{"formula": "tetragonal LaYBi", "sg": "I4/mmm", "xc": "r2SCAN+rVV10", "average volume of lanthanum atoms by Bader partitioning [Å³]": 28.1, "average volume of yttrium atoms by Bader partitioning [Å³]": 19.8, "average volume of bismuth atoms by Bader partitioning [Å³]": 43.6}
{"formula": "orthorhombic LiCdPO₄", "sg": "Pnma", "xc": "r2SCAN meta-GGA", "average volume of lithium atoms by Bader partitioning [Å³]": 3.2, "average volume of cadmium atoms by Bader partitioning [Å³]": 14.7, "average volume of phosphorus atoms by Bader partitioning [Å³]": 2.8, "average volume of oxygen atoms by Bader partitioning [Å³]": 15.0}
{"formula": "monoclinic chromium(III) metaphosphate", "sg": "Cc", "xc": "r2SCAN+U", "average volume of chromium atoms by Bader partitioning [Å³]": 7.6, "average volume of phosphorus atoms by Bader partitioning [Å³]": 2.8, "average volume of oxygen atoms by Bader partitioning [Å³]": 15.6}
{"formula": "orthorhombic K₂BaPbBi₂", "sg": "Pmc2₁", "xc": "r2SCAN+rVV10", "average volume of potassium atoms by Bader partitioning [Å³]": 25.4, "average volume of barium atoms by Bader partitioning [Å³]": 32.1, "average volume of lead atoms by Bader partitioning [Å³]": 39.5, "average volume of bismuth atoms by Bader partitioning [Å³]": 58.5}
{"formula": "monoclinic Rh₂Pt₂Zn", "sg": "C2/m", "xc": "r2SCAN meta-GGA", "average volume of rhodium atoms by Bader partitioning [Å³]": 14.2, "average volume of platinum atoms by Bader partitioning [Å³]": 16.4, "average volume of zinc atoms by Bader partitioning [Å³]": 10.1}
{"formula": "cubic Sc₃AlO", "sg": "Pm3̄m", "xc": "r2SCAN meta-GGA", "average volume of scandium atoms by Bader partitioning [Å³]": 12.5, "average volume of aluminum atoms by Bader partitioning [Å³]": 34.3, "average volume of oxygen atoms by Bader partitioning [Å³]": 11.8}
{"formula": "rhombohedral K₄LiPa₃Se₈", "sg": "R3̄m", "xc": "r2SCAN+rVV10", "average volume of potassium atoms by Bader partitioning [Å³]": 21.3, "average volume of lithium atoms by Bader partitioning [Å³]": 4.3, "average volume of protactinium atoms by Bader partitioning [Å³]": 21.8, "average volume of selenium atoms by Bader partitioning [Å³]": 38.6}
{"formula": "monoclinic Y₈PtAu₂", "sg": "C2/m", "xc": "r2SCAN meta-GGA", "average volume of yttrium atoms by Bader partitioning [Å³]": 21.1, "average volume of platinum atoms by Bader partitioning [Å³]": 45.1, "average volume of gold atoms by Bader partitioning [Å³]": 42.2}
{"formula": "monoclinic Pd₈Pt₂Cu", "sg": "C2/m", "xc": "r2SCAN meta-GGA", "average volume of palladium atoms by Bader partitioning [Å³]": 14.7, "average volume of platinum atoms by Bader partitioning [Å³]": 16.5, "average volume of copper atoms by Bader partitioning [Å³]": 11.2}
{"formula": "trigonal LaMgInGe₂", "sg": "P3m1", "xc": "r2SCAN meta-GGA", "average volume of lanthanum atoms by Bader partitioning [Å³]": 23.7, "average volume of magnesium atoms by Bader partitioning [Å³]": 7.3, "average volume of indium atoms by Bader partitioning [Å³]": 26.5, "average volume of germanium atoms by Bader partitioning [Å³]": 34.3}
{"formula": "monoclinic Mn₂FeReO₆", "sg": "P2₁/c", "xc": "r2SCAN+U", "average volume of manganese atoms by Bader partitioning [Å³]": 9.9, "average volume of iron atoms by Bader partitioning [Å³]": 9.1, "average volume of rhenium atoms by Bader partitioning [Å³]": 9.4, "average volume of oxygen atoms by Bader partitioning [Å³]": 11.6}
{"formula": "C15H10N2O", "sg": "P-1", "xc": "r2SCAN+rVV10", "average volume of carbon atoms by Bader partitioning [Å³]": 10.1, "average volume of hydrogen atoms by Bader partitioning [Å³]": 6.5, "average volume of oxygen atoms by Bader partitioning [Å³]": 14.1, "average volume of nitrogen atoms by Bader partitioning [Å³]": 22.6}
{"formula": "trigonal K₃NpTi₂O₈", "sg": "P3̄m1", "xc": "r2SCAN+U", "average volume of potassium atoms by Bader partitioning [Å³]": 19.6, "average volume of neptunium atoms by Bader partitioning [Å³]": 14.9, "average volume of titanium atoms by Bader partitioning [Å³]": 8.5, "average volume of oxygen atoms by Bader partitioning [Å³]": 17.8}
{"formula": "Ti2Pd3Al", "sg": "Cmmm", "xc": "r2SCAN meta-GGA", "average volume of titanium atoms by Bader partitioning [Å³]": 10.7, "average volume of palladium atoms by Bader partitioning [Å³]": 20.8, "average volume of aluminum atoms by Bader partitioning [Å³]": 6.9}
{"formula": "orthorhombic Ca₂YPd₃", "sg": "Cmmm", "xc": "r2SCAN meta-GGA", "average volume of calcium atoms by Bader partitioning [Å³]": 13.7, "average volume of yttrium atoms by Bader partitioning [Å³]": 15.2, "average volume of palladium atoms by Bader partitioning [Å³]": 28.9}
{"formula": "trigonal MnPdPtO₆", "sg": "P3̄1c", "xc": "r2SCAN meta-GGA", "average volume of manganese atoms by Bader partitioning [Å³]": 7.2, "average volume of palladium atoms by Bader partitioning [Å³]": 10.5, "average volume of platinum atoms by Bader partitioning [Å³]": 11.8, "average volume of oxygen atoms by Bader partitioning [Å³]": 10.1}